Computed values

At the HSE06 level, the (101) surface of BaFe2Si2 (space group I4/mmm) (3.8 Å film) shows a calculated band gap of 0.0 eV.

At the HSE06 level, the (112̄0) surface of Nb₂CN (space group P6₃/mmc, no. 194) (6.2 Å thin film) shows a calculated band gap of 0.0 eV.

According to rev-vdW-DF2, the (101) surface of YAg8 (space group I4/mmm) (7.6 Å film) has a calculated band gap of 0.0 eV.

At the optPBE-vdW level, the (110) surface of La-Y-In-Ga compound LaYInGa (space group P4mm, no. 99) (7.8 Å thin film) shows a calculated band gap of 0.0 eV.

According to HSE06, the (010) surface of Cd₃SeTe₂ (space group Cc, no. 9) (20.2 Å thin film) has a calculated band gap of 1.7 eV.

At the optB88-vdW level, the (110) surface of Sr₂ZnPAs (space group Cmc2₁, no. 36) (4.1 Å thin film) shows a calculated band gap of 0.9 eV.

According to HSE06, Pb₃Sn₂Se₂Te₃ (space group C2/m, no. 12) has a calculated band gap of 0.4 eV.

According to PBEsol, WFe2Pt3 (space group P4/mmm) has a calculated band gap of 0.0 eV.